Computed values

Q: What does transition-state theory on optB88-vdW//r2SCAN+rVV10 give for the reaction MoO2Cl2 → MoO2Cl* + Cl* at a full inhibitor layer of CF3C2H4SH (bound by CF3C2H4SH → C3H4SF3* + ½ H2; 5.6 per nm²) on clean TiN(100) (1.78 nm² supercell, gas pressure 10 Pa) (remark: not checked against measurements; from a constrained structure, not a true saddle; its electronic state is in doubt; the top may be a constrained point on the way into the layer; with estimated vibrations)?
A: The log k (base 10, k in s⁻¹) for the surface reaction from the adsorbed state at 400 °C is -17.0.

Task: estimate the r2SCAN+rVV10 result for the reaction Hf(NMe2)4 → C8H23HfN4* + H* (by C-H scission; Hf(NMe2)4 = tetrakis(dimethylamido)hafnium) at a full inhibitor layer of diethyl disulfide (bound by Et2S2 → 2 C2H5S*; 2.7 per nm²) on bare W(110) (1.48 nm² cell) (remark: the inhibitors move aside, over an unknown barrier).
Answer: r‡(C–H) for the reacting atoms 1.82 Å, r‡(H–W) for the reacting atoms 1.89 Å and r‡(C–W) for the reacting atoms 3.09 Å

Q: What does ωB97M-V//r2SCAN+rVV10 give for the reaction O-H* + Ru(tmm)(CO)3 → O-Ru(CO)3(tmm·H)* (Ru(tmm)(CO)3 = tricarbonyl(trimethylenemethane)ruthenium) at a full inhibitor layer of butanethiol (bound by BuSH → C4H9S* + H*; 0.7 per nm²) on dried a-SiO₂ with strained, exposed Si sites and 1.4 free OH/nm² (in-plane cell area 1.45 nm²) (remark: not checked against measurements; from a constrained structure, not a true saddle; one patch of a glass that a learned potential made; the slab has a lower form; the true top may be higher)?
A: The ETS − E(separated reactants) is 0.63 eV and the inhibitor-induced shift in transition-state energy (inhibited minus uninhibited surface, each at its best site) is 0.25 eV.

Q: What does rev-vdW-DF2//r2SCAN+rVV10 give for the reaction [C5H14NSi]* + Si(OH)(OtBu)3 → OH* + [C5H14NSi]Si(OtBu)3* (Si(OH)(OtBu)3 = tris(tert-butoxy)(hydroxy)silane) at a full inhibitor layer of (dimethylamino)trimethylsilane (bound by SiMe3(NMe2) → SiC5H14N* + ½ H2; 2.0 per nm²) on Mo (110), bare (in-plane cell area 1.54 nm²) (remark: not checked against measurements; from a constrained structure, not a true saddle)?
A: The ETS − E(separated reactants) is 3.25 eV and the activation energy Ea referenced to the adsorbed state is 3.90 eV.

Task: estimate the r2SCAN+rVV10 result for MoCl5 adsorbed on a full inhibitor layer of butylphosphonic acid (bound by BuPO3H2 → PC4H10O3* + ½ H2; 5.2 per nm²), less one molecule per cell, on clean distorted cubic-phase TaN(100) (in-plane cell area 1.54 nm²) (remark: the adsorbed precursor is ionized, so this holds only at about one per cell; the ideal slab's distortion is peculiar to this cell; the reference layer relaxed to a lower form).
Answer: closest approach of the molecule's Cl to any inhibitor H atom 2.67 Å, height of the precursor Mo atom above the topmost heavy atom of the undisturbed layer -0.1 Å and net charge of the adsorbed molecule by Bader charge analysis -0.88 e

Task: estimate the transition-state theory on r2SCAN+rVV10 result for the reaction Ru(tmm)(CO)3 → Ru(tmm)(CO)2* + CO* (Ru(tmm)(CO)3 = tricarbonyl(trimethylenemethane)ruthenium) at a full inhibitor layer of benzotriazole (bound by benzotriazole → C6H4N3* + ½ H2; 4.7 per nm²) on bare Cu(111) (1.48 nm² cell, gas at 10 Pa) (remark: not checked against measurements; a surface atom is drawn up, over an unknown barrier; from a constrained structure, not a true saddle; the final products' energy is unknown; with estimated vibrations).
Answer: log10 of the site-normalized net reaction rate in s⁻¹ at 150 °C, with competing channels neglected -33.6, log10 of the site-normalized net reaction rate in s⁻¹ at 250 °C, with competing channels neglected -27.4 and log10 of the site-normalized net reaction rate in s⁻¹ at 350 °C, with competing channels neglected -23.2

Task: estimate the HSE06-D3(BJ)//r2SCAN+rVV10 result for the reaction RuCp2 → Ru(C5H5)* + C5H5* (opening one of the surface's Si-Si bonds; RuCp2 = bis(cyclopentadienyl)ruthenium) on Si(110):H with one Si–H bond per top-layer atom (in-plane cell area 1.25 nm²) (remark: not checked against measurements; the product isn't quite the equation's).
Answer: ΔE_rxn (separated reactants → adsorbed products) 0.72 eV

Q: What does transition-state theory on optB88-vdW//r2SCAN+rVV10 give for the reaction HfCp(NMe2)3 → Hf(C5H5)(NMe2)2* + NMe2* (HfCp(NMe2)3 = (cyclopentadienyl)tris(dimethylamido)hafnium) on Ru(0001) precovered with one monolayer of H in threefold fcc hollows (1.01 nm² supercell, gas pressure 10 Pa) (remark: r2SCAN+rVV10 missed its lab check on sticking probabilities; a lower, reacted state exists; an approximate top, which may be no true saddle; another reaction may be faster; crowded by its periodic images; with estimated vibrations)?
A: The log k (base 10, k in s⁻¹) for the surface reaction from the adsorbed state at 250 °C is -1.1.

Q: What does optB88-vdW//r2SCAN+rVV10 give for the reaction Ru(tmm)(CO)3 → Ru(tmm)(CO)2* + CO (Ru(tmm)(CO)3 = tricarbonyl(trimethylenemethane)ruthenium) at a full inhibitor layer of pinacolborane (bound by HBpin + H* → BC6H12O2* + H2; 1.7 per nm²) on a-Si₃N₄ with 4.3 NH₂/nm² and 4.3 NH/nm² (in-plane cell area 1.16 nm²) (remark: not checked against measurements; from a constrained structure, not a true saddle; its edge-sharing tetrahedra may be unusually reactive; one patch of a glass that a learned potential made; the constraint may raise the top; the slab has a lower form)?
A: The ETS − E(separated reactants) is 2.27 eV, the activation energy Ea referenced to the adsorbed state is 3.03 eV and the inhibitor-induced shift in transition-state energy (inhibited minus uninhibited surface, each at its best site) is 1.57 eV.

Q: What does ωB97M-V//r2SCAN+rVV10 give for the reaction Cl* + Hf(OtBu)4 → OtBu* + HfCl(OtBu)3 (Hf(OtBu)4 = tetrakis(tert-butoxo)hafnium) on Cl-terminated monoclinic HfO₂(-111) (2.3 terminal and 6.9 bridging Cl nm⁻²) (in-plane cell area 1.31 nm²) (remark: not checked against measurements; includes the strain of a crowded layer)?
A: The ΔE_rxn (separated reactants → adsorbed products) is -1.17 eV, the overall energy change of reaction from isolated reactants to isolated products is -0.37 eV and the energy of desorption of the volatile product is 0.80 eV.

Task: estimate the r2SCAN+rVV10 result for bis(cyclopentadienyl)ruthenium adsorbed on OH/4H-SiC(0001) (one OH on every first-layer Si) (in-plane cell area 0.98 nm²) (remark: on the hexagonally stacked one of this polytype's two terraces).
Answer: minimum H(molecule)–O(surface) distance 2.34 Å and net charge of the adsorbed molecule by Bader charge analysis 0.01 e

Q: What does ωB97M-V//r2SCAN+rVV10 give for the reaction Mo(C6H6)(C6H6·H)* + H2 → MoH(C6H6)(C6H6·H)* + H* (with that H on an atom that held the fragment) on amorphous Ta₂O₅ at an OH density of 4.7 per nm² on which Mo(C₆H₆)₂ has bound as O-Mo(C₆H₆)(C₆H₆·H)* by taking H from a surface O-H* (in-plane cell area 1.27 nm²) (remark: not checked against measurements; a lower path may exist; one patch of a glass that a learned potential made; the slab has a lower form)?
A: The activation energy Ea referenced to the adsorbed state is 1.24 eV and the ETS − E(separated reactants) is 1.15 eV.

Task: estimate the transition-state theory on optB88-vdW//r2SCAN+rVV10 (no better than guessing on published processes) result for the initial uptake of bis(ethylcyclopentadienyl)ruthenium with no inhibitor on bare Ru(0001) versus aminated monoclinic HfO2(001), with 3.8 bridging NH2 and 3.8 bridging OH per nm² (gas-phase precursor at a pressure of 10 Pa) (remark: r2SCAN+rVV10 missed its lab check on sticking probabilities; first steps on ideal surfaces, not a film's selectivity; the slab has a lower form; this approach missed its lab check on selectivity; uptake on Ru(0001) may be too high; uptake on nitrided HfO2 may be too high).
Answer: log10 of the uptake rate on Ru(0001) over that on nitrided HfO2 (150 °C) 18.0, log10 of the uptake rate on Ru(0001) over that on nitrided HfO2 (250 °C) 15.5 and log10 of the uptake rate on Ru(0001) over that on nitrided HfO2 (350 °C) 13.7

Task: estimate the transition-state theory on rev-vdW-DF2//r2SCAN+rVV10 result for the reaction [C6H17N2Si]* + Ru(EtCp)2 → EtCp* + [C6H17N2Si]Ru(EtCp)* (Ru(EtCp)2 = bis(ethylcyclopentadienyl)ruthenium) at a full inhibitor layer of bis(dimethylamino)dimethylsilane (bound by SiMe2(NMe2)2 → SiC6H17N2* + ½ H2; 0.7 per nm²) on Co (0001), bare (1.47 nm² supercell, gas pressure 10 Pa) (remark: not checked against measurements; from a constrained structure, not a true saddle; with estimated vibrations).
Answer: log k (base 10, k in s⁻¹) for the surface reaction from the adsorbed state at 250 °C -7.9

Task: estimate the r2SCAN+rVV10 result for the reaction O-H* + Ru(EtCp)2 → O-Ru(EtCp)* + EtCpH (Ru(EtCp)2 = bis(ethylcyclopentadienyl)ruthenium) at a full inhibitor layer of aniline (bound by aniline + OH* → C6H6N* + H2O; 3.3 per nm²), less one molecule per cell, on hydroxylated hexagonal La₂O₃(0001) (10.0 OH/nm²) (in-plane cell area 1.20 nm²) (remark: not checked against measurements; the slab has a lower form; the surface has many forms, and lower ones may exist).
Answer: ETS − E(separated reactants) 1.80 eV, activation energy Ea referenced to the adsorbed state 2.75 eV and inhibitor-induced shift in transition-state energy (inhibited minus uninhibited surface, each at its best site) 0.50 eV

Task: estimate the transition-state theory on optB88-vdW//r2SCAN+rVV10 result for the reaction aniline → NHPh* + H* (by N-H scission) on Ge(100)-(2×1), with one H on each dimer atom (1.28 nm² cell, gas at 10 Pa) (remark: r2SCAN+rVV10 missed its lab check on sticking probabilities).
Answer: Ea(from adsorbed state, 250 °C) in the Arrhenius rate law 0.98 eV, log k (base 10, k in s⁻¹) for the surface reaction from the adsorbed state at 250 °C 2.0, log10 of the rate constant of the reverse reaction in s⁻¹ at 250 °C 6.4 and log10 of forward reaction events per site per second at 250 °C, disregarding the reverse reaction -6.1

Q: What does transition-state theory on r2SCAN+rVV10 give for the reaction [C6H5FN]* + MoCl5 → Cl* + [C6H5FN]MoCl4 at a full inhibitor layer of FC6H4NH2 (bound by FC6H4NH2 + OH* → C6H5NF* + H2O; 3.6 per nm²), less one molecule per cell, on amorphous Al2O3 with 7.2 OH per nm² (1.11 nm² cell, gas at 10 Pa) (remark: not checked against measurements; from a constrained structure, not a true saddle; one patch of a glass that a learned potential made; the products lie above the transition state; the separated products may be too high; the slab has a lower form; with estimated vibrations)?
A: The log10 of the site-normalized net reaction rate in s⁻¹ at 250 °C, with competing channels neglected is 2.2, the log10 of the site-normalized net reaction rate in s⁻¹ at 400 °C, with competing channels neglected is 1.4 and the log10 of the site-normalized net reaction rate in s⁻¹ at 550 °C, with competing channels neglected is 0.8.

Q: What does transition-state theory on optB88-vdW//r2SCAN+rVV10 give for the reaction Ge-H* + MoOCl4 → Ge-(MoOCl4·H)* on Si₀.₅Ge₀.₅(100) surface with each dimer's Si bearing OH and its Ge bearing H, on alternate sides of the dimer row (1.22 nm² supercell, gas pressure 10 Pa) (remark: r2SCAN+rVV10 missed its lab check on sticking probabilities; an electron probably moves on adsorption; one random arrangement of the alloy; with estimated vibrations)?
A: The log k (base 10, k in s⁻¹) for the surface reaction from the adsorbed state at 250 °C is 0.6.

Task: estimate the transition-state theory on optB88-vdW//r2SCAN+rVV10 result for H2 adsorbed on a full inhibitor layer of butanethiol (bound by BuSH → C4H9S* + ½ H2; 5.4 per nm²) on bare Pt(111) (1.67 nm² cell, gas at 10 Pa) (remark: r2SCAN+rVV10 missed its lab check on layers' densities and losses; the reference surface relaxed to a lower form).
Answer: log₁₀ of the equilibrium fractional surface coverage of the undissociated molecule at 250 °C, reactions excluded -6.0

Task: estimate the transition-state theory on rev-vdW-DF2//r2SCAN+rVV10 (no better than guessing on published processes) result for the initial uptake of tricarbonyl(2,3-dimethylbutadiene)ruthenium with no inhibitor on Si0.5Ge0.5(100)-(2×1), with one H on each dimer atom versus methylated amorphous SiO2 (a model of SiOCH), with 2.8 Si-CH3 and 1.4 OH per nm² (gas-phase precursor at a pressure of 10 Pa) (remark: this method missed its lab check on sticking probabilities; first steps on ideal surfaces, not a film's selectivity; one patch of a glass that a learned potential made; the slab may have a lower form; this approach missed its lab check on selectivity; uptake on H-terminated SiGe may be too low; uptake on SiOCH may be too low).
Answer: log10 rate ratio of uptake, H-terminated SiGe versus SiOCH, at 150 °C -2.0

Q: What does transition-state theory on rev-vdW-DF2//r2SCAN+rVV10 give for the reaction O-[C3H9Si]* + HfCl4 → O-HfCl3* + [C3H9Si]Cl at a full inhibitor layer of (dimethylamino)trimethylsilane (bound by SiMe3(NMe2) + H* → SiC3H9* + C2H7N; 2.8 per nm²), less one molecule per cell, on hydroxyl-covered wurtzite ZnO(0001) (bridging OH coverage 5.6 nm⁻²) (1.44 nm² supercell, gas pressure 10 Pa) (remark: not checked against measurements; an unconfirmed saddle; other bonds change too; the polar slab has an unscreened field; with estimated vibrations)?
A: The log10 of the site-normalized net reaction rate in s⁻¹ at 150 °C, with competing channels neglected is -15.1, the log10 of the site-normalized net reaction rate in s⁻¹ at 250 °C, with competing channels neglected is -9.7 and the log10 of the site-normalized net reaction rate in s⁻¹ at 350 °C, with competing channels neglected is -6.0.

Task: estimate the optB88-vdW//r2SCAN+rVV10 result for the reaction MoCl5 → MoCl4* + Cl* at a full inhibitor layer of ethanol (bound by EtOH + OH* → C2H5O* + H2O; 3.4 per nm²) on amorphous WO₃ with an OH density of 4.1 nm⁻², as a model of native W oxide (in-plane cell area 1.46 nm²) (remark: not checked against measurements; one patch of a glass that a learned potential made).
Answer: ETS − E(separated reactants) -0.96 eV, activation energy Ea referenced to the adsorbed state 0.18 eV, inhibitor-induced shift in transition-state energy (inhibited minus uninhibited surface, each at its best site) -0.14 eV and ΔE_rxn (separated reactants → adsorbed products) -1.22 eV

Q: What does transition-state theory on r2SCAN+rVV10 give for the reaction O-H* + Hf(MeCp)2Me(OMe) → O-Hf(MeCp)2(OMe)* + CH4 (Hf(MeCp)2Me(OMe) = methoxo(methyl)bis(methylcyclopentadienyl)hafnium) on amorphous Si2N2O with 1.7 NH2, 3.4 OH and 3.4 NH per nm² (1.18 nm² cell, gas at 10 Pa) (remark: this method missed its lab check on sticking probabilities; its edge-sharing tetrahedra may be unusually reactive; one patch of a glass that a learned potential made; the slab has a lower form; with estimated vibrations)?
A: The base-10 logarithm of the Arrhenius A factor for reaction from the adsorbed precursor state in s⁻¹ at 250 °C is 10.5 and the log k (base 10, k in s⁻¹) for the surface reaction from the adsorbed state at 250 °C is 2.8.

Q: What does r2SCAN+rVV10 give for the reaction O-H* + Mo(PhEt)2 → O-Mo(PhEt)(PhEt·H)* (Mo(PhEt)2 = bis(ethylbenzene)molybdenum) on amorphous MoO₃, OH coverage 4.1 nm⁻² (native MoOx model) (in-plane cell area 1.46 nm²) (remark: this method missed its lab check on barriers; a higher saddle may lie on the way; a lower path may exist; one patch of a glass that a learned potential made; other bonds change too)?
A: The activation energy Ea referenced to the adsorbed state is 1.63 eV and the ETS − E(separated reactants) is -1.08 eV.